Simulation summary

| Compound | Space group | Case | Method | Density of states within about 0.4 eV of the Fermi level [states/eV per atom] |
|---|---|---|---|---|
| rhombohedral Mg₄Ta₃TiN₈ | R3̄m, rhombohedral | neutral Mg-site vacancy (V_Mg) (site 1 of 2), 32-atom cell | r2SCAN+SOC | 0.239 |
| monoclinic ordered Sr₀.₂₅Ca₀.₇₅Pt₂ | Cm, monoclinic | - | r2SCAN-L | 0.551 |